Formula & Space group & System & Functional & Remark & Result \\
\hline
Cu substituting for Ni at the Σ5 (210)[001] symmetric tilt grain boundary in fluorite NiSi2 & - & substituting on the most compressed Ni site, one solute atom per 1.30 nm² & r²SCAN & not checked against measurements & ΔE$_{seg}$ from a substitutional site in bulk NiSi$_{2}$ (negative = attractive) -0.28 eV \\
amorphous In-Ga-Zn oxide (In:Ga:Zn = 2:1:3) & - & O atom (neighbours Zn at 1.94 Å (which has 4 O), Ga at 1.96 Å (5 O), Zn at 2.03 Å (4 O), Zn at 2.06 Å (5 O); 3.04 Å from the defect) at an O vacancy holding one H (charge +1; as H on metal; the missing O was bonded to 1 In and 2 Zn; nearest metals Zn at 1.8 Å, In at 2.0 Å, Zn at 2.6 Å, Zn at 3.4 Å and Zn at 3.4 Å) & HSE06 ΔSCF on r2SCAN geometries & not checked against measurements; a learned potential made the glass; without the cell's charged background, about 0.2 eV higher per unit of positive charge & O 1s chemical shift in binding energy, referenced to the average of all O sites in the defect-free film 0.68 eV \\
interstitial In atom in the vicinity of the a-HfO$_{2}$/a-InGaZn$_{4}$O$_{7}$ interface & - & 6.0 Å into the amorphous HfO2 from interface 1, bonded to 6 O at charge +3, bonded to 1 Hf + 3 O at charge +1 & HSE & one site in one model; one charge is only metastable; not converged with the cell's size; this method missed its lab check; includes rebonding & ε$_{vert}$(+2→+3) − E$_{VBM}$(a-InGaZn$_{4}$O$_{7}$) 2.62 eV; reorganisation energy released in charge state +3 after vertical charge transition from +2 1.37 eV; mass-weighted displacement ΔQ between charge states +3 and +2 10.4 amu^½ Å \\
tantalum(III) nitride & P-6m2, no. 187 & one Br atom captured by the N monovacancy & r2SCAN+rVV10 on rescaled r2SCAN geometries & not checked against measurements; the small cell strains the interstitial, raising its energy & base-10 logarithm of the number of vacancies per host atom needed to bind half of the bromine atoms at 100 °C -116.7; base-10 logarithm of the number of vacancies per host atom needed to bind half of the bromine atoms at 400 °C -64.5; base-10 logarithm of the number of vacancies per host atom needed to bind half of the bromine atoms at 800 °C -40.3 \\
amorphous In-Ga-Zn oxide (In:Ga:Zn = 4:1:1) & - & In atom (bonded to 6 O; to 5 O without the defect; 3.92 Å from the defect) at an O vacancy holding one H (charge +1; as H on metal; the missing O was bonded to 4 In; nearest metals In at 2.1 Å, In at 2.2 Å, In at 2.3 Å, In at 2.8 Å and In at 3.8 Å) & r²SCAN & not checked against measurements; a learned potential made the glass; without the cell's charged background, about 0.2 eV higher per unit of positive charge; with the core hole its sign may differ & initial-state ΔBE(In 1s) vs. the In mean in the defect-free film 0.14 eV; initial-state In 1s core-level binding energy shift relative to the same atom in the defect-free structure 0.04 eV \\
the reaction Ru(CH2CHCHCH2)(PhEt)* → Ru(cyclo[C(CHCH3)CHCHCHCHCH])(CH2CHCHCH2)* + H* on Ru(0001) precovered with 0.6 PhEt per nm² & - & 1.59 nm² cell, PhEt: ethylbenzene & rev-vdW-DF2 & this method missed its lab check on clean surfaces' barriers; a bond is so stretched that an adsorbate may be little more than its pieces; the barrier may be far too high, as the path may not begin at the reactant's lowest pose & E$_{a}$ from the adsorbed reactant 0.56 eV \\
[Sn(C$_{2}$H$_{8}$N$_{2}$)(OH)]⁺ in aqueous solution & - & trigonal pyramidal, singlet, ligand bound by 2 amine N; ligand, in any protonation state: ethylenediamine & ωB97M-V/SMD//B3LYP-D4 with 12 explicit outer waters & - & sum of IAO charges on the outer-shell water molecules 0.00 e \\
the reaction Ir(CH2CHCH2)3* → Ir(CH2CHCH2)2* + CH2CHCH2* on Ir(211) precovered with 7.7 O per nm² & - & 1.82 nm² cell & harmonic transition-state theory on optB88-vdW//rev-vdW-DF2 & the same calculation in rev-vdW-DF2 missed its lab check on clean surfaces' barriers; may be too fast, as any rise to the separated fragments isn't counted & log10 of the forward rate constant in s⁻¹ at 200 °C 1.6; log10 of the forward rate constant in s⁻¹ at 300 °C 3.5; log10 of the forward rate constant in s⁻¹ at 400 °C 4.8; base-10 logarithm of the reaction probability per incident gas molecule at 300 °C, if not blocked by the layer 0.0 \\
amorphous Ga-Zn mixed oxide with a molar Ga-to-Zn ratio of 2:1 & - & Ga atom (bonded to 5 O; 3.86 Å from the defect) at interstitial H (charge -1; as H on metal; nearest metals Zn at 1.7 Å, Ga at 1.7 Å, Ga at 3.2 Å, Ga at 3.3 Å and Ga at 3.4 Å) & r²SCAN & such values missed their lab check; a learned potential made the glass; usually not the lowest form at this charge; includes a lasting rearrangement of the glass & nuclear quadrupole coupling constant C_Q of ⁷¹Ga -11.8 MHz; EFG asymmetry parameter η 0.75 \\
one Cl$_{2}$ molecule on an unsupported monolayer of h-BN perforated by an 16-atom pore with the four-ring pyrene geometry and 10 singly H-capped rim atoms & - & the relaxed defect's two sides differ, and one is called the upper, in its physisorption well on the way in from above & r2SCAN+rVV10 & the molecule can also react with the sheet & largest sheet-atom displacement 0.30 Å; net spin magnetisation 0.00 μB \\
amorphous Ga-Zn oxide (Ga:Zn = 1:2) & - & Ga atom (bonded to 4 O at 1.83 to 1.89 Å) (the higher in coupling of 2 such), defect-free, quenched sample 5 & r²SCAN & such values missed their lab check; a learned potential made the glass & nuclear quadrupole coupling constant C_Q of ⁷¹Ga 14.1 MHz; EFG asymmetry parameter η 0.61 \\
amorphous In-Ga mixed oxide with a molar In-to-Ga ratio of 1:2 & - & 9 non-hydroxyl O atoms (those within 4 Å of the defect) at interstitial H (charge -1; as a hydroxyl; nearest metals Ga at 2.5 Å, Ga at 2.6 Å, In at 2.7 Å, In at 3.2 Å and Ga at 3.2 Å) & r²SCAN & not checked against measurements; a learned potential made the glass; metals trap two of the electrons, and in HSE06 such forms are almost never as stable as charge +1; without the cell's charged background, about 0.2 eV higher per unit of positive charge & average initial-state O 1s BE shift vs. the same atoms in the defect-free cell -0.09 eV \\
reaction OH* → H* + O* on Al/Cu-terminated θ-CuAl2(101) & - & - & optB88-vdW//rev-vdW-DF2 & not checked against measurements & Δ$_{r}$E for separately adsorbed species -0.84 eV \\
hydroxylated (-111) face of monoclinic-phase ZrO$_{2}$ with bridge-bonded OH at an areal density of 4.5 nm⁻² & - & band of the bend of OH bonded to Hf and two Zr (the higher in wavenumber of 2 such; one mode per cell) at the reacting site before the step O-H* + O-HfCl3* → (O)2HfCl2* + HCl (earlier: HfCl4 binds at O-H and loses Cl as HCl), cell area 1.3 nm² & rev-vdW-DF2 & such values missed their lab check in r2SCAN+rVV10 & harmonic frequency ω 857 1/cm \\
yttrium monosilicide & Cmcm, no. 63 & site-exchange disorder, degree of long-range order η = 0.75, 1 for perfect order, 0 for a random alloy, no lattice vibrations, isotropic average & LDA + Kubo-Greenwood on PBEsol geometries & not checked against measurements; the lattice partly rebuilt itself on relaxing; a cell changed shape, which a film might not allow & residual resistivity ρ$_{0}$ 218 μΩ cm \\
clean Cu(111) & - & band of the symmetric Ru-C stretch of CH bonded to two C and Ru (one mode per cell) at the reacting site after the step RuCp2 → Ru(C5H5)* + C5H5*, cell area 0.9 nm² & rev-vdW-DF2 & such values missed their lab check in r2SCAN+rVV10; the product may have lower forms & harmonic frequency ω 372 1/cm \\